Tl2SnSeTe (P2_1/m, #11) | r2SCAN | mean first-shell distance at the Tl site 3.347 angstrom
Tl2CdTe2 (P2_1/m, #11) | r2SCAN | mean first-shell distance at the Tl site 3.553 angstrom